First-principles data

Br₆Cs₂LiSb [Amm2] was studied in DFT-LDA (remark: doubtful: it includes the strain energy of another functional's geometry), where its formation energy equals -1.51 eV per atom.
Ga3AlO6 [R3] was studied in WC (remark: doubtful: it includes the strain energy of another functional's geometry), where its formation energy equals -2.19 eV per atom.
Within DFT (PBEsol), Mo₂N₃Nb [P3̄m1] is found to have a formation energy of -0.83 eV per atom.
Within optB88-vdW, HfZrSe4 [R-3m] (remark: doubtful: it includes the strain energy of another functional's geometry) is found to have a formation energy of -1.05 eV per atom.
NbWS2Te2 [P3m1] was studied in PBE+D3(BJ), where its formation energy equals -0.61 eV per atom.
RuTa [R3̄m] was studied in DFT (PBE) (remark: doubtful: it includes the strain energy of another functional's geometry), where its formation energy equals 0.00 eV per atom.
AlBe₂Hf₂Sb [P6̄m2] was studied in DFT-LDA, where its formation energy equals -0.25 eV per atom.
ordered Sn₀.₂₅Si₀.₂₅Ge₀.₅ [Pmm2] was studied in PET-OMAD-S (machine-learned potential), where its formation energy equals 0.08 eV per atom.
Within DFT (r2SCAN), ordered Ge₀.₆₂₅Si₀.₃₇₅ [P3m1] is found to have a formation energy of 0.02 eV per atom.
Within DFT (PBE), Cd2Re2O7 [Fd-3m] (remark: doubtful: it includes the strain energy of another functional's geometry) is found to have a formation energy of -1.39 eV per atom.
IrSi₈Ti₇ [Pm] was studied in DFT (r2SCAN) (remark: doubtful: it includes the strain energy of another functional's geometry), where its formation energy equals -0.71 eV per atom.
O₂PbSeTi [P4/mmm] was studied in DFT (r2SCAN), where its formation energy equals -1.80 eV per atom.
Within MACE-MPA-0 (machine-learned potential), ordered Ta₁.₅Nb₁.₅C₂ [P3m1] is found to have a formation energy of -0.60 eV per atom.
Within DFT (PBE), NaSbZn [P4/nmm] (remark: doubtful: it includes the strain energy of another functional's geometry) is found to have a formation energy of -0.30 eV per atom.
Within DFT (PBE), LiTaO3 [P4/mbm] (remark: doubtful: it includes the strain energy of another functional's geometry) is found to have a formation energy of -2.62 eV per atom. Experimentally, LiTaO3 (hexagonal, R3c) has a formation enthalpy of -1419.2 kJ/mol (298 K).
AlAsGa₂Sb₂ [Imm2] was studied in DFT (PBE), where its formation energy equals -0.22 eV per atom.
In₃La [Pm3̄m] was studied in DFT (r2SCAN), where its formation energy equals -0.60 eV per atom. Experimentally, it has a formation enthalpy of -209 kJ/mol (AuCu3 type, 298 K, calorimetry).
alpha-O₄Sr₂V was studied in DFT-LDA (remark: doubtful: it includes the strain energy of another functional's geometry), where its formation energy equals -3.17 eV per atom.
ordered Hg₀.₅Mg₀.₅Se [P3m1] (P3m1 order with 25% unlike pairs) was studied in MS2 (remark: doubtful: it includes the strain energy of another functional's geometry), where its formation energy equals -0.76 eV per atom.
InGaSe2 [P-6m2] was studied in PBE+D3(BJ), where its formation energy equals -0.50 eV per atom.
Within SevenNet-l3i5 (machine-learned potential), AlAsGaN [P3m1] is found to have a formation energy of -0.31 eV per atom.
Al₉TaTiW [Fmm2] was studied in DFT (PBE), where its formation energy equals -0.30 eV per atom.
ScTi₆V [P6̄m2] was studied in DFT (PBE), where its formation energy equals 0.09 eV per atom.
Within DFT (r2SCAN), ordered Ba₀.₅Sr₀.₅HfO₃ [P4/mmm] is found to have a formation energy of -3.63 eV per atom.